{"formula": "reaction Zn(GeH3)Cl(g) + e⁻ → ZnCl(g) + GeH3⁻(g)", "xc": "CCSD(T)//ωB97X-D3(BJ)", "remark": "not checked against measurements", "thermochemical threshold at 0 K [eV]": 1.44}
{"formula": "Ga⁻ + O2CH channel in DEA to Ga(O2CH) in the gas phase", "xc": "CCSD(T)//ωB97X-D3(BJ)", "remark": "not checked against measurements; an atom's spin-orbit lowering may be too small", "thermochemical threshold at 0 K [eV]": 4.64}
{"formula": "dissociative ionization channel e⁻ + GeH2(SiH3)(g) → GeH2⁺(g, loosely bound fragments) + SiH3(g) + 2 e⁻", "xc": "B2GP-PLYP-D3(BJ)//ωB97X-D3(BJ)", "remark": "not checked against measurements", "thermochemical threshold at 0 K [eV]": 10.86}
{"formula": "H⁻ + MoO2Cl⁺ ion-pair channel of gas-phase MoO2HCl under electron impact", "xc": "r2SCAN-D4//ωB97X-D3(BJ)", "remark": "not checked against measurements", "thermochemical threshold at 0 K [eV]": 11.51}
{"formula": "reaction TaCl3Br2(g) + e⁻ → TaCl2Br2(g) + Cl⁻(g)", "xc": "r2SCAN-D4//ωB97X-D3(BJ)", "remark": "not checked against measurements", "thermochemical threshold at 0 K [eV]": 0.16}
{"formula": "the gas-phase ion-pair formation e⁻ + In(OMe)2 → In(OMe)⁺ + OCH3⁻ + e⁻", "xc": "PBE0-D3(BJ)//ωB97X-D3(BJ)", "remark": "not checked against measurements", "thermochemical threshold at 0 K [eV]": 7.83}
{"formula": "the gas-phase dissociative electron attachment e⁻ + HfCl3(OtBu) → HfCl3 + OtBu⁻", "xc": "B2GP-PLYP-D3(BJ)//ωB97X-D3(BJ)", "remark": "not checked against measurements", "thermochemical threshold at 0 K [eV]": 3.87}
{"formula": "gas-phase dissociative ionization e⁻ + ZnHPh → ZnPh⁺ + H + 2 e⁻", "xc": "PBE0-D3(BJ)//ωB97X-D3(BJ)", "remark": "not checked against measurements", "thermochemical threshold at 0 K [eV]": 10.32}